[DFT (r2SCAN)] aluminum ruthenium oxide (AlRuO3) (space group Pm-3m) (remark: not the ground state): Poisson's ratio (Hill average) = 0.271, longitudinal speed of sound in a polycrystal = 7.882 km/s, transverse speed of sound in a polycrystal = 4.418 km/s, elastic Debye temperature = 682.7 K